Computed values

compound; symmetry; system; functional; remark; result
scandium aluminum nitride (Sc4Al3N7); R-3m, No. 166; R-3m ordered phase, 14% dissimilar pairs; SCAN; -; theoretical band gap 0.51 eV
Al-Co-Pt-Ni compound AlCoPtNi; Pmmm, No. 47; uniaxially strained by +1% along [001]; EAM (force field); -; V/N 13.0 Å³ per atom
WIn6SSe4; -; ultrathin sheet; PBE+D3(BJ); doubtful; workfunction 4.96 eV
BiSbSeTe2; C2/m; C2/m order with 56% unlike pairs; LDA; -; formation enthalpy -0.25 eV atom⁻¹